Computed values

| Crystal | Space group | System | experimental value | Functional | Remark | Result |
|---|---|---|---|---|---|---|
| ordered Ga0.4Al0.6P0.8As0.2 (010) | Imm2, No. 44 | 7.8 Å thick film | - | GGA-PBEsol | - | electron affinity χ 4.37 eV |
| Nb2Cr | I4/mmm, No. 139 | neutral oxygen in an interstitial position (O_i), Nb-rich limit, 27-atom supercell | - | GGA-PBEsol | - | defect formation energy -2.03 eV |
| HfRhGe (10-10) | P-62m, No. 189 | 17.0 Å thick film | - | r²SCAN+SOC | - | work function 3.98 eV |
| Ta3MnRu2 | P4/mmm, No. 123 | - | - | optB86b-vdW | - | calculated energy band gap 0.00 eV |
| VCo6Ge | P4/mmm, No. 123 | silicon-on-germanium substitution (Si_Ge), 1 of 4 replaced | - | r²SCAN | doubtful | substitution energy E_sub -0.71 eV |
| La2AuCu2 | P4/mbm, No. 127 | neutral copper monovacancy (VCu), supercell of 30 atoms | - | r²SCAN | - | density of electronic states g(E) within roughly 0.4 eV on either side of the Fermi level 0.767 states/eV per atom |
| Sc7TaAg4Zn4 | I4/mmm, No. 139 | middle dopant–dopant configuration | - | HSE | - | density of electronic states g(E) within roughly 0.4 eV on either side of the Fermi level 0.535 states/eV per atom |
| Sn2Si4C5Ge | P2, No. 3 | neutral tin self-interstitial (Sn_i), supercell of 48 atoms | - | r²SCAN | - | maximum atomic displacement in the host lattice 1.310 Å |
| BaRh3Ge2 | P6/mmm, No. 191 | lanthanum-on-barium substitution (LaBa), 1 of 6 replaced | - | GGA-PBEsol | - | density of electronic states g(E) within roughly 0.4 eV on either side of the Fermi level 0.356 states/eV per atom |
| InGa2Al3Sb2P4 | P1, No. 1 | - | - | HSE | doubtful: it includes the strain energy of another functional's geometry | formation energy referenced to the R3 phases of InGa2Al3Sb6 and InGa2Al3P6 42.78 meV atom⁻¹ |
| Ti2Te3 (100) | C2/m, No. 12 | 12.0 Å thick film | - | r²SCAN | - | density of electronic states g(E) within roughly 0.2 eV on either side of the Fermi level 0.642 states/eV per atom |
| beta-TaNO | P21/c | (100) surface, 4.9 Å film | bulk TaNO (P21/c): band gap = 2.5 eV | HSEsol | - | calculated energy band gap 2.08 eV |
| TaPt2Si3 | - | (010) film, about 9 Å thick (on the ordered crystal's own axes), with Hf for the outermost Ta | - | GGA-PBEsol | - | work function 3.95 eV |
| Sr2Sc2Bi2S (100) | I4/mmm, No. 139 | 4.9 Å thick film | - | PET-MAD-S 1.6 (machine-learned potential) | - | specific surface energy 0.69 J m⁻² |
| Ba3Ca4 (101) | I4/mmm, No. 139 | 9.2 Å thick film | - | BEEF-vdW | doubtful: it includes the strain energy of another functional's geometry | specific surface energy 0.44 J m⁻² |
| GaAlNP | Pmc21 | (110) surface, 15.2 Å film | - | r²SCAN | - | specific surface energy 0.77 J m⁻² |
| NbPt6In | P4/mmm, No. 123 | tantalum-on-niobium substitution (TaNb), 1 of 4 replaced | - | GAM | - | density of electronic states g(E) within roughly 0.4 eV on either side of the Fermi level 0.365 states/eV per atom |
| Sr2In2O5 | C2/m, No. 12 | - | - | HSE | - | calculated minimum direct band gap 3.489 eV |
| BiSeO | I4/mmm, No. 139 | phosphorus-on-selenium substitution (PSe), 1 of 10 replaced | - | HSE12s | - | calculated largest E_g near the Fermi energy 0.577 eV; calculated HOMO-LUMO gap 0.000 eV; total magnetization of the cell 1 μB; maximum local spin moment 0.204 μB |
| ordered Mg0.5Cd0.25Hg0.25Te | I-4, No. 82 | antimony-on-tellurium substitution (SbTe), 1 of 16 replaced | - | r²SCAN+D3(BJ) | doubtful | total magnetization of the cell 0.999 μB; maximum local spin moment 0.270 μB |
| PtNi3Al6 (11-20) | P3m1, No. 156 | 8.1 Å thick film | - | HISS | - | work function 4.81 eV |
| ScInS3 | Cmc21 | - | - | r²SCAN+D3(BJ) | - | electron effective mass m* 1.22 m_0 |
| BaSbO3 | C2/m, No. 12 | - | - | GGA-PBEsol | - | V/N 15.1 A^3/atom |
| Zr5Pb3P | P63/mcm | - | - | r²SCAN | - | density of electronic states g(E) within roughly 0.4 eV on either side of the Fermi level 0.517 states/eV per atom |
| ordered Si0.5Sn0.5 | I-4m2, No. 119 | germanium-on-tin substitution (GeSn) (next to 4 Sn), x_Ge = 10% | - | DFT-LDA | - | density of electronic states g(E) within roughly 0.4 eV on either side of the Fermi level 0.064 states/eV per atom |
| Y4In2O | P21/m | - | - | MS-B86bl | - | density of electronic states g(E) within roughly 0.4 eV on either side of the Fermi level 0.609 states/eV per atom |
| Na2Li2NpO5 (010) | Cm, No. 8 | 9.0 Å thick film | - | PBEsol+U | - | net magnetization 0.10 μB/atom |
| Cu2GeTe3 | Cm, No. 8 | cobalt-on-copper substitution (CoCu), 1 of 10 replaced | - | DFT-LDA | - | density of electronic states g(E) within roughly 0.4 eV on either side of the Fermi level 0.332 states/eV per atom; spin polarization P close to the Fermi level -14.76 %; total magnetization of the cell 1.836 μB; maximum local spin moment 1.580 μB |
| Ti5Ru4Rh (101) | P4/mmm, No. 123 | 12.0 Å thick film | - | HSE | - | work function 3.59 eV |
| ordered W0.75Mo0.25SSe0.5Te0.5 | P3m1, No. 156 | phosphorus-on-sulfur substitution (PS) (site 4 of 4), 1 of 16 replaced | - | rVV10 | doubtful | total magnetization of the cell 0.226 μB; maximum local spin moment 0.028 μB |
| Co2AgCu3 | P3m1, No. 156 | - | - | rev-vdW-DF2 | doubtful: it includes the strain energy of another functional's geometry | formation energy per atom 0.14 eV/atom |
| Pd2Au2AgCu2 | C2/m, No. 12 | neutral palladium monovacancy (VPd), pure-element reservoirs, 28-atom supercell | - | r²SCAN | - | defect formation energy 1.10 eV |